Simulation summary

At the r²SCAN level, S substituting for P in Pd5InP in P4/mmm (1 in 4) shows a D(E) averaged from about 0.4 eV below to about 0.4 eV above EF of 0.247 states/eV per atom. At the RPBE level, Ga-site Sn (Sn_Ga) in ordered Ga₀.₅Al₀.₅ in R3̄m, No. 166 (25% Sn-doped) (remark: doubtful: the k-mesh, or the interpolation on it, may be too coarse) shows a D(E) averaged from about 0.4 eV below to about 0.4 eV above EF of 0.409 states/eV per atom. According to LAK, a neutral Hf antisite on the Ti site (Hf_Ti) (site 1 of 2) in ordered Hf₀.₂₅Ti₀.₇₅N in Cmmm, No. 65 (cell size N_atoms = 32) has a D(E) averaged from about 0.4 eV below to about 0.4 eV above EF of 0.377 states/eV per atom. According to revTPSS, Si-site Sb (Sb_Si) in MnP-type platinum silicide (25% Sb-doped) has a D(E) averaged from about 0.4 eV below to about 0.4 eV above EF of 0.301 states/eV per atom. At the vdW-DF-cx level, a neutral Si antisite on the Al site (Si_Al) in Al1 C1 Nb1 Si1 in R3m, No. 160 (cell size N_atoms = 28) shows a D(E) averaged from about 0.4 eV below to about 0.4 eV above EF of 0.281 states/eV per atom. According to r2SCAN+rVV10, Cd substituting for Al (next to 4 Cu and 4 Ir) in IrCoCuAl3 in P4mm (1 in 12) has a D(E) averaged from about 0.4 eV below to about 0.4 eV above EF of 0.236 states/eV per atom, a spin polarisation in the vicinity of the Fermi level of 3.08 %, a total spin moment per cell of 2.067 Bohr magnetons and a largest atomic spin magnetic moment of 0.729 Bohr magnetons. According to PBE+D3(BJ), Mo1 S2 Te2 Ti1 in P6̄m2, No. 187 has a D(E) averaged from about 0.4 eV below to about 0.4 eV above EF of 0.607 states/eV per atom, a spin polarisation in the vicinity of the Fermi level of 10.95 % and a largest atomic spin magnetic moment of 0.204 Bohr magnetons. At the LDA level, Ta5Si3 in Fmmm shows a D(E) averaged from about 0.4 eV below to about 0.4 eV above EF of 0.378 states/eV per atom. According to rev-vdW-DF2, S-site Br (Br_S) (site 1 of 4) in Mo3 S8 Ta1 in Pmm2, No. 25 (1 of 16 replaced) (remark: doubtful) has a D(E) averaged from about 0.4 eV below to about 0.4 eV above EF of 0.140 states/eV per atom. According to PBE+D3(BJ), a neutral S antisite on the Se site (S_Se) (next to 3 Nb) in Nb1 S2 Se2 W1 in P3m1, No. 156 (cell size N_atoms = 24) (remark: doubtful) has a D(E) averaged from about 0.4 eV below to about 0.4 eV above EF of 0.382 states/eV per atom. At the r²SCAN level, TaW2 in Fmmm (under -1.2% of biaxial strain in the (001) plane ({110} on the underlying cubic axes)) shows a D(E) averaged from about 0.4 eV below to about 0.4 eV above EF of 0.469 states/eV per atom. At the GGA-PBE level, N-site S (S_N) (next to 3 Mo and 3 W) in ordered W₀.₂₅Mo₀.₇₅N in P6̄m2, No. 187 (6.25% S-doped) shows a D(E) averaged from about 0.4 eV below to about 0.4 eV above EF of 0.429 states/eV per atom. According to WC, rock-salt silicon carbide (remark: doubtful) has a D(E) averaged from about 0.4 eV below to about 0.4 eV above EF of 0.137 states/eV per atom. According to GGA-PBE, a neutral Si vacancy (next to 2 C) in Si5C4Ge in Cm (30-atom cell) has a D(E) averaged from about 0.4 eV below to about 0.4 eV above EF of 0.146 states/eV per atom. At the GGA-PBE level, C1 Mo1 N1 Ti3 in C2, No. 5 shows a D(E) averaged from about 0.4 eV below to about 0.4 eV above EF of 0.546 states/eV per atom. At the GGA-PBEsol level, a 2D sheet of Ni1 Se10 Ta4 Zn1 shows a D(E) averaged from about 0.4 eV below to about 0.4 eV above EF of 0.423 states/eV per atom.